{"formula": "δ′-NbN", "xc": "optB88-vdW", "lowest optical phonon at the zone centre (negative if imaginary) [cm⁻¹]": 170.8}